DFT results

compound	space group	system	theory	E_strain [meV atom⁻¹]	uniaxial stress (+ tensile, − compressive) [GPa]
AlB₃N₄	P4̄3m	uniaxial strain ε = +3% along [111]	DFT (PBEsol)	12.17	18.44